Calculated properties

DFT (r2SCAN) gives B2FeMo2 (Pbam) a maximum magnetic moment on an individual atom of 2.59 Bohr magnetons, a magnetic polarization J of 0.00 T, an absolute spin polarisation at the Fermi level of 0.0 % and an energy by which FM order is favored over the best competing order of -65 meV per magnetic atom.
DFT (r2SCAN) gives O3ReSr (Pm-3m) a net magnetic moment μ of 0.00 Bohr magnetons per atom.
DFT-PBE gives HfRhSi (Pnma) a heat of formation of -1.06 eV/atom.
DFT (r2SCAN) gives KMgO4P (P21/c) a mean atomic volume of 14.8 Å³ per atom.
a learned potential (on structures that it relaxed and DFT didn't) gives LiCoNbO4 (P4122) (ion: Li, by: vacancy, directions: 1) a MLIP migration energy for vacancy-mediated Li diffusion along the most favorable pathway of 0.41 eV.
hybrid DFT (HSE06) predicts that O2PbRbTl (C2/m) has a calculated direct band gap of 2.30 eV.
DFT (r2SCAN) predicts that IrLa2Pt (P-3m1) has a net magnetic moment μ of 0.00 Bohr magnetons per atom.
DFT (r2SCAN) gives ordered Ta0.5Nb0.5Be2 (F-43m) a mean atomic volume of 11.6 Å³ per atom.
DFT-PBE predicts that cubic double perovskite Ba2BiLuO6 has a net magnetic moment μ of 0.00 Bohr magnetons per atom.
DFT (r2SCAN) gives Ca2CuNi3 (R-3m) a heat of formation of -0.11 eV/atom.
hybrid DFT (HSE06) predicts that Li5MnN4 (I-42m) has a calculated direct band gap of 1.91 eV.
DFT (r2SCAN) gives Co12Pt4C (Im-3m) a net magnetic moment μ of 1.34 Bohr magnetons per atom.
r²SCAN+U+rVV10 predicts that Cl8CrTl5 (Cmmm) has a calculated density of 4.69 g/cc and an energy above the lowest-energy combination of other phases of 78 meV per atom.
DFT (r2SCAN) predicts that F3N4Os (Cc) (remark: the magnetic order is undecided) has a net magnetic moment μ of 0.00 Bohr magnetons per atom.
Experiment gives RuSe2 (Pa-3) a density of 8.25 g/cm³ (pyrite) and a cohesive energy of 4.59 eV per atom (heats of formation). DFT (r2SCAN) predicts that RuSe2 (Pa-3) has a calculated density of 8.08 g/cc and an atomization energy per atom of 4.31 eV/atom.
DFT (r2SCAN) predicts that F13Rh2 (P-1) has a heat of formation of -1.28 eV/atom.